a Ge vacancy near the interface of Al2O3 on Ge(001), 7.6 Å into the Ge from interface 1, the upper (001) face of Ge against Al2O3, at a site bonded to 4 Ge; HSE06 hybrid DFT (remark: one site in one model; a nearby site is lower; a lower state of another sort isn't counted; not converged with the cell's size; this method missed its lab check); vertical transition level relative to the Ge valence band maximum, q = -2 → -3 0.70 eV; Franck-Condon shift in the final state of the -2 → -3 charge transition 0.08 eV; vertical transition level relative to the Ge valence band maximum, q = -3 → -2 0.54 eV; Franck-Condon shift in the final state of the -3 → -2 charge transition 0.08 eV; configuration coordinate displacement ΔQ for the -2/-3 transition 2.2 amu^½ Å